monoclinic zirconium oxide, (Nb_Zr–F_i) defect complex, charge -2, spin 1, about C1 symmetry, nucleus: O with 3 Zr at 2.15 to 2.26 Å and 1 Nb at 2.18 Å, 2.18 Å from the atom with the most spin
functional: r²SCAN on HSE06 geometries
¹⁷O quadrupole coupling constant: 1.00 MHz
site spin magnetisation (Voronoi-cell integration): 0.064 electrons

α-aluminium oxide (space group R-3c), Ir_Al, charge +2, spin 1, about C1 symmetry, nucleus: O with 3 Al at 1.88 to 2.04 Å and 1 Ir at 1.95 Å, 1.95 Å from the atom with the most spin
functional: HSE06
remark: the sign means little, as η is near 1
¹⁷O quadrupole coupling constant: -5.45 MHz
EFG asymmetry parameter η: 0.92

hafnium dioxide (HfO2) (space group Pca21), (Al_Hf–H_i) defect complex, charge -1, spin 1/2, about C1 symmetry, nucleus: O with 4 Hf at 2.10 to 2.27 Å, 2.27 Å from the atom with the most spin
functional: DD-PBE0 on HSE06 geometries
remark: this charge is never the stable one; the electron may be partly the host's own; the sign means little, as η is near 1
¹⁷O quadrupole coupling constant: 1.09 MHz

ordered Hf0.5Zr0.5O2 (space group Pc), (Ta_Hf–Y_Hf) defect complex, polar orthorhombic phase, Hf and Zr in alternate (001) planes, charge +1, spin 1/2, about C1 symmetry, nucleus: O with 2 Hf at 2.06 to 2.11 Å and 1 Zr at 2.18 Å, 2.71 Å from the atom with the most spin
functional: r²SCAN on HSE06 geometries
remark: a lower, rearranged state exists
¹⁷O quadrupole coupling constant: 0.74 MHz
site spin magnetisation (Voronoi-cell integration): 0.062 electrons